Computed values

DFT-HSE06 run on cubic Y2O3 (Ia-3), interstitial O, charge +1, spin 1/2, about C1 symmetry, nucleus: O with 1 O at 1.32 Å and 3 Y at 2.29 to 2.97 Å, part of the defect and with the most spin finished: PAW-sphere p spin population of the atom = 0.446 electrons
DFT-PBEsol run on wurtzite AlN alloyed with B at 4.17% of the cation sites, film orientation (0001), +2% biaxial strain, Al₄₆B₂N₄₈ simulation cell, one quasi-random structure (remark: not checked against measurements) finished: longitudinal sound velocity v_33^D = 10.45 km/s
DFT-r2SCAN run on lithium metaniobate (R3c), (112̄0)-oriented surface, LiNbO3-type structure, 15.4 Å slab, relaxed in the 1×1 cell, a corrugated cut whose sides interlock by 0.73 Å, with O outermost on both sides, for the Nb atom 1.33 Å below the outermost atom (remark: a lower structure may be missing) finished: out-of-plane displacement Δz from the bulk site (positive outward) = 0.30 Å, magnitude of the lateral shift from the unrelaxed bulk position = 0.31 Å, Bader charge = 2.67 e, shortest Nb-O interatomic distance = 1.717 Å
r2SCAN+rVV10 run on otherwise Cl-saturated Si(001)(2×1), reaction GeCl2(g) → GeCl2* (addition to dangling bonds; the Ge atom bridges the two sites) at the two atoms of one dimer (bare Ge and bare Ge), periodic surface cell, 2.36 nm² (remark: not checked against measurements; one of the step's bonds has already formed) finished: adsorption energy prior to reaction, negative for binding = -0.88 eV
rev-vdW-DF2 run on the reaction Ni(iPr-dad)* → Ni(CH3CH(CH3)NCHCNCH(CH3)CH3)* + H* on Si-terminated NiSi2(111), iPr-dad: 1,4-diisopropyl-1,4-diazabutadiene finished: C-H separation at the saddle point for the dissociating bond = 1.55 Å, magnitude of the TS imaginary frequency with the slab atoms held fixed = 933 1/cm, net adsorbate charge at the transition state from Bader analysis = -1.47 e, ZPE correction to E_a,fwd = -0.18 eV
ωB97M-V//ωB97X-D3(BJ) run on gas-phase dissociation SiCl4(NHMe2)⁺ (in loosely held pieces) → SiCl3(NHMe2)⁺ + Cl (remark: not checked against measurements) finished: dissociation energy at 0 K = 1.16 eV
r2SCAN with semicore states run on low-density non-crystalline InGaZnO₄ (mass density 5.53 g/cm³), O atom (bonded to 1 Ga and 3 Zn at 1.88 to 2.07 Å), pristine, quenched model 4 (remark: such values missed their lab check; a learned potential made the glass) finished: ¹⁷O quadrupole coupling constant (C_Q) = -2.61 MHz
DFT-r2SCAN run on wurtzite zinc monoxide (P6₃mc), Nb-on-Zn substitution, charge +3, atom: O with 1 Nb at 1.89 Å and 3 Zn at 2.09 to 2.22 Å, 1.9 Å from the defect finished: net Bader charge on O in the ground state = -1.21 e, Δq_Bader(O) relative to the pristine bulk = 0.06 e
transition-state theory on r2SCAN+rVV10 run on amorphous Si₃N₄ surface with 4.3 NH₂ nm⁻² and 4.3 NH nm⁻², bis(ethylbenzene)molybdenum adsorbed on a full inhibitor layer of acetylacetone (enol) (bound by Hacac + NH2* → C5H7O2* + NH3; 3.4 per nm²), less one molecule per cell,, simulation cell cross-section 1.16 nm² (remark: not checked against measurements; crowded by its periodic images; one patch of a glass that a learned potential made; the slab has a lower form; with estimated vibrations) finished: k_B T² d ln k_des/dT for molecular desorption at 250 °C = 0.83 eV, lg(A/s⁻¹) for desorption of the undissociated molecule, T = 250 °C = 18.4, log10 of the rate constant for non-dissociative desorption in s⁻¹ at 150 °C = 8.5, log10 of the rate constant for non-dissociative desorption in s⁻¹ at 250 °C = 10.5, log10 of the rate constant for non-dissociative desorption in s⁻¹ at 350 °C = 11.7
RPBE-D3//r2SCAN+rVV10 run on Ti(OiPr)4 adsorbed on amorphous HfO2 with 6.7 OH per nm², molecular adsorption, coverage 0.42 nm⁻² (remark: not checked against measurements; one small patch, and a learned potential made the glass) finished: electronic adsorption energy ΔE_ads, exothermic negative = -1.88 eV
r2SCAN + spin-orbit coupling + Boltzmann transport run on Ru2Si (Pnma) (remark: the same calculation in r2SCAN missed its lab check; the mean free path is too short for Boltzmann transport to be reliable) finished: electrical resistivity due to phonon scattering at 673 K, current along a = 151 micro-ohm cm, electrical resistivity due to phonon scattering at 673 K, current along b = 65.7 micro-ohm cm, ρ_c(673 K), phonon-limited = 137 micro-ohm cm, directionally averaged electron-phonon resistivity at 673 K = 103 micro-ohm cm
rev-vdW-DF2 run on CH₂CCHCCH* → CHCCHCCH* + H* on the Al-terminated RuAl(100) surface finished: C-H separation at the saddle point for the dissociating bond = 1.77 Å, magnitude of the TS imaginary frequency with the slab atoms held fixed = 827 1/cm, net adsorbate charge at the transition state from Bader analysis = -4.02 e, ZPE correction to E_a,fwd = -0.15 eV